Calculations on pentamolybdenum trisilicide [I4/mcm, #140] (off-stoichiometric, +0.2 at.% Mo) with RPBE + dilute-defect thermodynamics (remark: the same calculation in r2SCAN missed its lab check on diffusion in compounds) yield an Ea,eff(Mo_i, basal, 300 °C), formation + migration of 6.01 eV and an Ea,eff(Si_i, basal, 300 °C), formation + migration of 6.49 eV.